Calculated properties

With PBEsol+U+V (U and V by linear response), we obtain for Mn1 O7 V2 (space group #5) (element: Mn) a maximum local magnetic moment (PBEsol+U+V) of 2.71 Bohr magnetons. With GGA-PBEsol, we obtain for Ba1 Cs1 Nb2 S6 (space group #8) a formation energy of -1.4 eV atom⁻¹. Calculations on Pb1 S2 Ta1 (space group #194) with r2SCAN+rVV10 yield a formation energy of -1.0 eV atom⁻¹. With r²SCAN, we obtain for FeTeSe (space group P213) a formation energy of -0.1 eV atom⁻¹.